When a 2D slab of CdMgCl4 (cadmium magnesium chloride) (strained +0.8% along both in-plane axes) is calculated with RPBE, the ionization potential (IP) is 8.1 eV. When rhombohedral In2PBi (space group R3m) (uniaxial strain ε = -2.4% along [11-20]) is calculated with DFT (PBE), the average DOS within approximately ±0.2 eV of the Fermi level is 0.153 states/eV per atom and the average electron speed at the Fermi level is 3.971 10⁵ m/s. When hexagonal pentatitanium trisilicide is calculated with rSCAN, the average DOS within approximately ±0.4 eV of the Fermi level is 0.591 states/eV per atom. When hexagonal mercuric telluride (HgTe) (space group P63/mmc) is calculated with DFT (PBE) (remark: doubtful), the average DOS within approximately ±0.2 eV of the Fermi level is 0.370 states/eV per atom. We ran DFT (PBEsol) on VWO5 (space group Pmn21) (+2.4% biaxial strain in the (001) plane) and found that its atomic volume is 13 A^3/atom. When orthorhombic MnCoNi2 intermetallic (space group Pmmm) (uniaxial strain ε = -2% along [100]) is calculated with SevenNet-l3i5 (machine-learned potential), the atomic volume is 11 A^3/atom. We ran HSEsol on a 2D slab of iron(II) chloride (FeCl2) and found that its highest spin magnetic moment among all atomic sites is 3.627 Bohr magnetons. We ran PBE0 on CsBa2PBr2 (space group P-6m2) and found that its calculated band gap Eg is 2.5 eV. We ran SevenNet-0 (machine-learned potential) on orthorhombic SnGeSi2O8 (space group Amm2) and found that its bulk elastic modulus is 240 GPa. We ran DFT (LDA) on trigonal AlGaNP (space group P3m1) ((0001) biaxial strain, ε = +1.6%) and found that its atomic volume is 15 A^3/atom. We ran MACE-MPA-0 (machine-learned potential) on tetragonal Ni3Ag3Sb2 (nickel silver antimonide) (space group P4mm) and found that its Voigt–Reuss–Hill shear modulus is 20.90 GPa, its E_Hill is 58.45 GPa, its C11 is 136.8 GPa, its C12 is 79.95 GPa, its C13 is 78.47 GPa and its C33 is 117.0 GPa. We ran DFT (PBE) on NaLaZr2O6 (space group I-42m) and found that its atomic volume is 14 A^3/atom. We ran DFT (LDA) on MoTe2 (space group P21/m) (+4.5% biaxial strain in the (001) plane, other dimensions held) and found that its average DOS within approximately ±0.4 eV of the Fermi level is 0.450 states/eV per atom. When rhombohedral Pb3P2O8 is calculated with HSE06@PBE, the calculated band gap Eg is 4.6 eV. We ran DFT (PBE) on orthorhombic BaPbRu2O6 (barium lead ruthenium oxide) (space group Imm2) and found that its E_f is -1.4 eV/atom. We ran MACE-MPA-0 (machine-learned potential) on tetragonal PbSi2Ge3 (space group I-4m2) (Imm2-ordered) and found that its energy per atom referenced to the I-4m2 atomic arrangement is -0.001 meV per atom. When trigonal HfSnSe4 (hafnium tin selenide) (space group P-3m1) ((0001) biaxial strain, ε = -1.6%) is calculated with PBE+D3(BJ), the a-axis lattice constant is 3.712 Å, the lattice constant c is 12.29 Å, the calculated density is 6.941 g/cc, the average distance from each atom to its closest neighbor is 2.681 Å, the shortest Sn–X distance (X in the first shell) is 2.695 Å and the d_max from Sn to its first coordination shell is 2.695 Å. When monoclinic Zn2Cd2S3Se (space group Pm) is calculated with r2SCAN+D3(BJ) (remark: doubtful: it includes the strain energy of another functional's geometry), the E_f is -0.8 eV/atom. We ran PBE+D3(BJ) on rhombohedral GaLiNCl (space group R3m) and found that its calculated density is 3.973 g/cc, its average distance from each atom to its closest neighbor is 2.125 Å, its a-axis lattice constant is 3.225 Å, its lattice constant c is 17.55 Å and its average distance from the Ga site to its 3 nearest neighbors is 1.933 Å. When AgW2O6 (space group Fm-3m) is calculated with PET-OMAD-S (machine-learned potential), the bulk elastic modulus is 235 GPa. We ran PBEsol+D3 on hexagonal RbAu4Tl6 intermetallic (space group P-6m2) (remark: doubtful) and found that its average DOS within approximately ±0.4 eV of the Fermi level is 0.377 states/eV per atom. When trigonal GaInSbCl (space group P3m1) (pressure: 1 GPa) is calculated with rev-vdW-DF2, the volume strain εV is -8.238 %. When tetragonal CuMnSb (copper manganese antimonide) (space group I-4m2) is calculated with DFT (r2SCAN), the atomic volume is 19 A^3/atom. We ran AM05 on La5AlO9 (space group P3m1) (remark: doubtful) and found that its mh* (harmonic average over directions) is 7.321 m₀. When tetragonal LaVO4 (space group I41/amd) (+1% biaxial strain in the (100) plane) is calculated with DFT (r2SCAN), the CBM effective mass is 1.25 m₀. When cubic Cu4NF (space group P-43m) is calculated with SevenNet-l3i5 (machine-learned potential), the atomic volume is 13 A^3/atom. When CoAuAgPb (space group R-3m) (at 5 GPa) is calculated with EAM (force field), the atomic volume is 18 A^3/atom. When trigonal AlIn2P2As (space group P3m1) is calculated with GFN1-xTB (tight binding), the C44 is 20.98 GPa, the Voigt-Reuss-Hill Poisson ratio ν_VRH is 0.345, the calculated Vickers hardness (empirical relation) is 3.277 GPa, the longitudinal sound velocity vl (polycrystalline) is 4.556 km s⁻¹, the polycrystalline shear wave velocity is 2.214 km s⁻¹ and the Debye temperature from elastic constants is 254.7 K. When orthorhombic AuK5O2I2 (space group Pbam) (pressure: 2 GPa) is calculated with PBE0, the calculated band gap Eg is 4.5 eV. We ran DFT (PBE) on tetragonal WIrO6 (tungsten iridium oxide) (space group P4/mmm) ((100) biaxial strain, ε = +0.5%) and found that its calculated band gap Eg is 0.0 eV. We ran hybrid DFT (HSE06) on a 2D slab of FeMnP2Te6 and found that its highest spin magnetic moment among all atomic sites is 4.221 Bohr magnetons. We ran PBE0@PBE on trigonal MoWSeTe3 (space group P3m1) and found that its calculated band gap Eg is 1.7 eV.